DFT results

compound & space group & functional & remark & mixing enthalpy with respect to I-4m2 NbCoNiSi2 and I-4m2 NbCoPtSi2 [meV per atom] \\
\hline
orthorhombic Nb2Co2NiPtSi4 & C222 & GGA-PBE & doubtful: it includes the strain energy of another functional's geometry & -3.384 \\